{"formula": "Hf2CoCuGe2", "sg": "R3m", "xc": "DFT-PBEsol", "bulk modulus [GPa]": 149}
{"formula": "ZrI2", "sg": "Pmn21", "case": "sheet, 1 layer", "observed": "bulk ZrI2 (β (WTe2 type), Pmn21): band gap = 0.1 eV (approximate, electrical)", "xc": "HSE06@PBE", "calculated smallest direct gap [eV]": 0.891}